DFT results

Mg2Ni2Ge (C2/c, monoclinic) | DFT-r2SCAN | spin polarisation of the current, negative for the minority spin: 0.00 % | lowest plasma frequency of any direction: 3.38 eV | highest plasma frequency of any direction: 5.14 eV | resistivity times mean free path: 14.2 10⁻¹⁶ Ω m² | resistivity times mean free path, along the best axis: 10.3 10⁻¹⁶ Ω m² | resistivity times mean free path, along the worst axis: 18.7 10⁻¹⁶ Ω m²